r²SCAN + spin-orbit coupling run on Zn2GeS4 (space group I-42m), electrons finished: thermoelectric power at 600 K and a carrier density of 1e+18 cm⁻³ = -615 μV K⁻¹, thermoelectric power at 600 K and a carrier density of 1e+19 cm⁻³ = -421 μV K⁻¹, thermoelectric power at 600 K and a carrier density of 1e+20 cm⁻³ = -248 μV K⁻¹, thermoelectric power at 600 K and a carrier density of 1e+21 cm⁻³ = -114 μV K⁻¹
r²SCAN run on Cu₃PO₄ (space group #215) (remark: has imaginary modes; without LO-TO splitting) finished: maximum zone-center phonon frequency (no LO-TO splitting) = 970 cm-1